transition-state theory on r2SCAN+rVV10 gives MoO2Cl2 adsorbed on a full inhibitor layer of butanethiol (bound by BuSH → C4H9S* + ½ H2; 5.0 per nm²) on 0.50 ML O/Mo(110) in the (2×1) phase (3-fold hollow sites) (at a gas pressure of 10 Pa, in a 1.82 nm² simulation cell) (remark: not checked against measurements; with estimated vibrations) a log10 of the equilibrium site occupancy (fraction of sites) by the intact molecule at 400 °C, neglecting reactions of -7.9.
transition-state theory on r2SCAN+rVV10 (no better than guessing on published processes) gives the initial uptake of bis(ethylcyclopentadienyl)ruthenium with no inhibitor on bare tetragonal W2N(001), of the β-Mo2N type versus methylated amorphous SiO2 (a model of SiOCH), with 2.8 Si-CH3 and 1.4 OH per nm² (at 10 Pa precursor) (remark: this method missed its lab check on sticking probabilities; first steps on ideal surfaces, not a film's selectivity; one patch of a glass that a learned potential made; the limits are for a further step that takes 1 s or no time; the slab has a lower form; the slab may have a lower form; this approach missed its lab check on selectivity; uptake on SiOCH may be too high; uptake on W2N(001) may be too high) a lower limit of the base-10 logarithm of the rate of uptake on W2N(001) relative to that on SiOCH at 150 °C of 18.8 and a log10(r_W2N(001)/r_SiOCH) upper bound (150 °C) of 22.8.
transition-state theory on optB88-vdW//r2SCAN+rVV10 gives the reaction [C4H12NSi]* + RuCpEt(CO)2 → [C4H12NSi]Ru(C5H5)Et(CO)* + CO (RuCpEt(CO)2 = dicarbonyl(cyclopentadienyl)(ethyl)ruthenium) at a full inhibitor layer of bis(dimethylamino)dimethylsilane (bound by SiMe2(NMe2)2 + H* → SiC4H12N* + C2H7N; 2.1 per nm²), less one molecule per cell, on OH-terminated amorphous SiO2 (4.1 OH nm⁻²) (at a gas pressure of 10 Pa, in a 1.45 nm² simulation cell) (remark: not checked against measurements; an unconfirmed saddle; one patch of a glass that a learned potential made; the reference layer relaxed to a lower form; the slab has a lower form; with estimated vibrations) a base-10 logarithm of the unimolecular rate constant from the adsorbed state in s⁻¹ at 250 °C of -11.6.
transition-state theory on HSE06-D3(BJ)//r2SCAN+rVV10 gives the reaction [C6H4FN]H* + Hf(NMe2)4 → [C6H4FN]Hf(NMe2)3* + HNMe2 (Hf(NMe2)4 = tetrakis(dimethylamido)hafnium) at a full inhibitor layer of FC6H4NH2 (bound by FC6H4NH2 + OH* → C6H5NF* + H2O; 3.3 per nm²) on OH-terminated amorphous HfO2 (6.7 OH nm⁻²) (at a gas pressure of 10 Pa, in a 1.19 nm² simulation cell) (remark: not checked against measurements; an unconfirmed saddle; one patch of a glass that a learned potential made; other bonds change too; with estimated vibrations) a log10 of the site-normalised net rate (s⁻¹) at 150 °C, parallel reactions not considered of -14.6, a log10 of the site-normalised net rate (s⁻¹) at 250 °C, parallel reactions not considered of -13.2 and a log10 of the site-normalised net rate (s⁻¹) at 350 °C, parallel reactions not considered of -12.3.
transition-state theory on rev-vdW-DF2//r2SCAN+rVV10 gives HfCl4 adsorbed on a full inhibitor layer of aniline (bound by aniline → C6H6N* + ½ H2; 3.7 per nm²), less one molecule per cell, on pristine Cu(110) (at a gas pressure of 10 Pa, in a 1.08 nm² simulation cell) (remark: not checked against measurements; with estimated vibrations) a log10 of the equilibrium site occupancy (fraction of sites) by the intact molecule at 250 °C, neglecting reactions of 0.0.
transition-state theory on HSE06-D3(BJ)//r2SCAN+rVV10 predicts that H2 adsorbed on Si(100)-(2×1), with one H on each dimer atom, carrying the product of MoOF4 → MoOF4* (with new covalent bonds, with further changes of bonds) (at a gas pressure of 10 Pa, in a 1.18 nm² simulation cell) (remark: not checked against measurements; the precursor's own reaction is doubtful) has a log10 of the equilibrium site occupancy (fraction of sites) by the intact molecule at 250 °C, neglecting reactions of -9.0.
rev-vdW-DF2//r2SCAN+rVV10 gives bis(ethylcyclopentadienyl)ruthenium adsorbed on a full inhibitor layer of (dimethylamino)dimethyl(octyl)silane (bound by SiMe2(nOct)(NMe2) → SiC12H28N* + ½ H2; 1.9 per nm²) on bare Ru(0001) (1.57 nm² cell) (remark: not checked against measurements; the inhibitors move aside, over an unknown barrier) an adsorption energy for molecular (undissociated) adsorption, negative if favourable of -0.85 eV.
transition-state theory on r2SCAN+rVV10 gives the reaction O-H* + HfCl4 → O-HfCl3* + HCl at a full inhibitor layer of butanethiol (bound by BuSH + OH* → C4H9S* + H2O; 3.8 per nm²), less one molecule per cell, on disordered RuO2 layer on Ru(0001), with 3.8 OH per nm² (a model of ruthenium's native oxide) (1.57 nm² cell, gas at 10 Pa) (remark: not checked against measurements; its electronic state is in doubt; one patch of a glass that a learned potential made; the reference layer relaxed to a lower form; with estimated vibrations) an activation energy of the reaction from the adsorbed state, from the local Arrhenius slope at 250 °C of 1.06 eV, a log10(A / s⁻¹) for the reaction from the adsorbed state at 250 °C of 13.1, a base-10 logarithm of the unimolecular rate constant from the adsorbed state in s⁻¹ at 250 °C of 2.9, a log10(k_−1/s⁻¹) for the reverse step at 250 °C of 10.6 and a log10 of the reactive uptake coefficient at 250 °C of -0.2.
transition-state theory on HSE06-D3(BJ)//r2SCAN+rVV10 predicts that the reaction Si3H8 → SiH(SiH3)2* + H* (opening one of the surface's Si-Ge bonds) on Si0.5Ge0.5(100)-(2×1) slab with one H adsorbed on each atom of the surface dimers (at a gas pressure of 10 Pa, in a 1.22 nm² simulation cell) (remark: r2SCAN+rVV10 missed its lab check on sticking probabilities; one random arrangement of the alloy; with estimated vibrations) has a log10 of the site-normalised net rate (s⁻¹) at 150 °C, parallel reactions not considered of -17.1, a log10 of the site-normalised net rate (s⁻¹) at 250 °C, parallel reactions not considered of -13.7, a log10 of the site-normalised net rate (s⁻¹) at 350 °C, parallel reactions not considered of -11.4 and a log10 of the site-normalised net rate (s⁻¹) at 450 °C, parallel reactions not considered of -9.8.
r2SCAN+rVV10 gives the reaction Mo(cht)(CO)3 → C10H7MoO3* + H* (by C-H scission; Mo(cht)(CO)3 = tricarbonyl(cycloheptatriene)molybdenum) at a full inhibitor layer of butanal (bound by butanal → C4H7O* + ½ H2; 4.0 per nm²) on pristine W(110) (1.48 nm² surface unit cell) a Bader charge of the reacting W atom at the transition state of 0.11 e, a Bader charge of the reacting C atom at the transition state of -0.01 e and a Bader charge of the reacting H atom at the transition state of -0.21 e.
r2SCAN+rVV10 predicts that the reaction Mo(CO)6 → Mo(CO)5* + CO at a full inhibitor layer of trimethoxy(phenyl)silane (bound by SiPh(OMe)3 + H* → SiC8H11O2* + CH4O; 1.8 per nm²) on OH-terminated amorphous Al2O3 (7.2 OH nm⁻²) (1.11 nm² surface unit cell) (remark: not checked against measurements; one patch of a glass that a learned potential made; the slab has a lower form) has a transition-state energy relative to the separated reactants of 1.21 eV, an activation energy E_a referenced to the adsorbed state of 1.82 eV, a reaction energy from the separated reactants to the adsorbed products of 1.18 eV and a ΔE_r for non-interacting reactants going to non-interacting products of 0.78 eV.
rev-vdW-DF2//r2SCAN+rVV10 gives the reaction MoCl5 → MoCl4* + Cl* at a full inhibitor layer of methanesulfonic acid (bound by MeSO3H → CH3SO3* + ½ H2; 5.6 per nm²), less one molecule per cell, on bare TiN(100) surface (1.78 nm² surface unit cell) (remark: not checked against measurements; from a constrained structure, not a true saddle) a transition-state energy relative to the separated reactants of -0.63 eV and a ΔE_TS = E_TS(with inhibitor) − E_TS(without inhibitor), best site on each surface of 4.20 eV.
transition-state theory on rev-vdW-DF2//r2SCAN+rVV10 gives the reaction HfCp(NMe2)3 → Hf(C5H5)(NMe2)2* + NMe2* (HfCp(NMe2)3 = (cyclopentadienyl)tris(dimethylamido)hafnium) on hydroxylated wurtzite ZnO(0001) (5.6 bridging OH/nm²) (at a gas pressure of 10 Pa, in a 1.08 nm² simulation cell) (remark: this method missed its lab check on sticking probabilities; a lower, reacted state exists; includes a rearrangement of the surface; the adsorbed molecule has a nearly broken bond; the polar slab has an unscreened field; the saddle may be that of another motion; with estimated vibrations) a base-10 logarithm of the unimolecular rate constant from the adsorbed state in s⁻¹ at 250 °C of 5.9.
transition-state theory on optB88-vdW//r2SCAN+rVV10 predicts that H2 adsorbed on AlN(0001), with NH2 on three in four of the top Al atoms and NH3 on the rest, carrying the product of Mo(MeCp)(CO)2(NO) → Mo(MeCp)(CO)(NO)* + CO (1.00 nm² cell, gas at 10 Pa) (remark: not checked against measurements; the polar slab has an unscreened field) has a log10 of the equilibrium site occupancy (fraction of sites) by the intact molecule at 250 °C, neglecting reactions of -6.7.
transition-state theory on optB88-vdW//r2SCAN+rVV10 predicts that (1-ethyl-1,4-cyclohexadiene)(ethylbenzene)ruthenium adsorbed on pristine Co(0001) (at a gas pressure of 10 Pa, in a 1.47 nm² simulation cell) (remark: not checked against measurements; the adsorbed molecule has a nearly broken bond) has a log10 of the equilibrium site occupancy (fraction of sites) by the intact molecule at 250 °C, neglecting reactions of 0.0.
transition-state theory on rev-vdW-DF2//r2SCAN+rVV10 predicts that bis(ethylcyclopentadienyl)ruthenium adsorbed on a full inhibitor layer of bis(dimethylamino)dimethylsilane (bound by SiMe2(NMe2)2 + H* → SiC4H12N* + C2H7N; 2.0 per nm²), less one molecule per cell, on amorphous MoO3 with 4.1 × 10¹⁴ OH/cm² (model of Mo native oxide) (at a gas pressure of 10 Pa, in a 1.46 nm² simulation cell) (remark: not checked against measurements; one patch of a glass that a learned potential made; the adsorbed precursor is ionized, so this holds only at about one per cell; with estimated vibrations) has a log10 of the equilibrium site occupancy (fraction of sites) by the intact molecule at 250 °C, neglecting reactions of -6.8.